DFT results

At the LDA on r²SCAN+rVV10 geometries level, an M-phase (P21/c) HfO2 (-111) film with 6 layers of metal ions and vacuum on both sides (bare, doped with 1 La for Hf and 1 interstitial H per 44 Å² cell, dopants in the middle layers) (remark: not checked against measurements) shows an E_sol vs. La2O3 (hexagonal, consumed), H2O (consumed) and HfO2 (monoclinic, released) of 0.630 eV per La and a doping-induced change in vacuum-level offset (absolute value) of 0.58 eV.

At the one-shot HSE06 on r²SCAN+rVV10 orbitals and geometries level, a free-standing (-111) film of 6 cation layers cut from monoclinic (P21/c) Hf0.5Zr0.5O2 (Hf and Zr in alternate planes, bare, doped with 2 La for Hf and 1 O vacancy per 44 Å² cell, dopants in the outermost cation layer) (remark: not checked against measurements) shows a dopant solution energy (source: hexagonal La2O3, sink: monoclinic HfO2) of -0.550 eV per La.